Simulation summary

B2GP-PLYP-D3(BJ)//ωB97X-D3(BJ) run on gas-phase dissociative electron attachment e⁻ + BF3(NCMe) → BF2(NCMe)⁻ + F, NCMe: acetonitrile (remark: not checked against measurements) finished: thermochemical threshold energy at 0 K = 4.92 eV
PBE0-D3(BJ)//ωB97X-D3(BJ) run on InBr3⁻ + InBr3 product channel of electron attachment to [InBr3]2 in the gas phase (remark: not checked against measurements) finished: thermochemical threshold energy at 0 K = -1.27 eV
ωB97M-V//ωB97X-D3(BJ) run on the gas-phase ion-pair formation e⁻ + SF2Br → SFBr⁺ + F⁻ + e⁻ (remark: not checked against measurements) finished: thermochemical threshold energy at 0 K = 8.22 eV
PBE0-D3(BJ)//ωB97X-D3(BJ) run on gas-phase dissociative electron attachment e⁻ + MgCl(SMe) → Mg(SMe) + Cl⁻ (remark: not checked against measurements) finished: thermochemical threshold energy at 0 K = 1.11 eV
CCSD(T)//ωB97X-D3(BJ) run on the gas-phase dissociative ionization e⁻ + 1-C4H8 → CH2CHCH2CH2 + H⁺ + 2 e⁻, parent molecule: 1-butene finished: thermochemical threshold energy at 0 K = 17.89 eV
ωB97M-V//ωB97X-D3(BJ) run on gas-phase DEA reaction SnCl2I + e⁻ → SnCl2 + I⁻ (remark: not checked against measurements) finished: thermochemical threshold energy at 0 K = -2.24 eV
r²SCAN-D4//ωB97X-D3(BJ) run on the gas-phase dissociative electron attachment e⁻ + TiOF2 → TiOF + F⁻ (remark: not checked against measurements; an electronic state is unsure) finished: thermochemical threshold energy at 0 K = 3.19 eV
ωB97M-V//ωB97X-D3(BJ) run on gas-phase ion-pair formation e⁻ + Si(tBu)Cl3 → Si(tBu)Cl2⁺ + Cl⁻ + e⁻ (remark: not checked against measurements) finished: thermochemical threshold energy at 0 K = 8.20 eV